DFT results

According to rev-vdW-DF2, orthorhombic BiBr₂CrS₂ in Pmm2 (uniaxially strained by +2.4% along [010]) has a maximum distance from Br to its first-shell neighbors of 2.911 angstrom and a mean ε_trans of -1.108 %.
According to r2SCAN+D3(BJ), monoclinic Br₄Zr in P2/c (-1.5% equibiaxial strain in (001)) has a maximum distance from Br to its first-shell neighbors of 2.819 angstrom and an ε⊥ (normal to the (001) plane) of 0.759 %.
At the DFT (PBE) level, monoclinic AsBi₄BrO₄ in C2/m (uniaxially strained by -3% along [100]) shows a maximum distance from Br to its first-shell neighbors of 4.152 angstrom and a mean ε_trans of 0.661 %.
According to DFT (PBEsol), monoclinic BrCs₃I₂ in C2/m (+1% equibiaxial strain in (010)) has a maximum distance from Br to its first-shell neighbors of 3.877 angstrom and an ε⊥ (normal to the (010) plane) of -0.720 %.
According to PBE+D3(BJ), demicheleite-(Br) (BiBrS) (uniaxially strained by -1.2% along [001]) has a maximum distance from Br to its first-shell neighbors of 3.040 angstrom and a mean ε_trans of 0.372 %.
According to DFT (PBEsol), CsSrBr3 in Pnma (-1.5% uniaxial strain along [010]) has a maximum distance from Br to its first-shell neighbors of 3.019 angstrom and a mean ε_trans of 0.432 %.
At the PBE+D3(BJ) level, orthorhombic ordered RuBr₁.₅I₁.₅ in Amm2 shows a maximum distance from Br to its first-shell neighbors of 2.549 angstrom.
At the r2SCAN+D3(BJ) level, CuBr2 in C2/m (+0.8% biaxial strain in the (001) plane) shows a maximum distance from Br to its first-shell neighbors of 2.413 angstrom and an ε⊥ (normal to the (001) plane) of -0.580 %.